AlVSc$_{2}$O$_{6}$ (R3) / SevenNet-0 (machine-learned potential) / elastic constant C44 50.10 GPa / Poisson's ratio (Hill average) 0.351
AlScTe$_{3}$ (R-3) / DFT-r2SCAN / elastic constant C44 19.75 GPa / energy of mixing from Sc2Te3 and Al2Te3 in the R-3 structure 40.37 meV/atom / Poisson's ratio (Hill average) 0.262 / longitudinal speed of sound in a polycrystal 3.663 km/s / transverse speed of sound in a polycrystal 2.081 km/s / elastic Debye temperature 225.0 K
BiInAu (P3m1) / MACE-MPA-0 (machine-learned potential) / elastic constant C44 15.43 GPa / Poisson's ratio (Hill average) 0.395 / longitudinal speed of sound in a polycrystal 2.564 km/s / transverse speed of sound in a polycrystal 1.070 km/s / elastic Debye temperature 119.6 K
Mo5B2As (I4/mcm) / PET-OMat-S (machine-learned potential) / elastic constant C44 119.7 GPa / highest zone-centre vibration of the computed cell 571.4 cm⁻¹ / Poisson's ratio (Hill average) 0.320 / longitudinal speed of sound in a polycrystal 6.402 km/s / transverse speed of sound in a polycrystal 3.294 km/s / elastic Debye temperature 467.8 K
Sn$_{2}$Cu$_{2}$Pd (P-6m2) / PET-OMat-S (machine-learned potential) / elastic constant C44 21.89 GPa / Poisson's ratio (Hill average) 0.367 / longitudinal speed of sound in a polycrystal 3.989 km/s / transverse speed of sound in a polycrystal 1.828 km/s / elastic Debye temperature 231.6 K
Ag$_{2}$Pt$_{3}$ (I4/mmm) / EAM (force field) / elastic constant C44 53.55 GPa / Poisson's ratio (Hill average) 0.359 / longitudinal speed of sound in a polycrystal 3.578 km/s / transverse speed of sound in a polycrystal 1.679 km/s / elastic Debye temperature 224.9 K
Pt$_{3}$Ba$_{8}$S (R-3m) / PET-OMAD-S (machine-learned potential) / elastic constant C44 25.46 GPa / Poisson's ratio (Hill average) 0.155
Cu$_{3}$Co (P-6m2) / EAM (force field) / elastic constant C44 37.47 GPa / Poisson's ratio (Hill average) 0.334 / longitudinal speed of sound in a polycrystal 4.866 km/s / transverse speed of sound in a polycrystal 2.429 km/s / elastic Debye temperature 356.9 K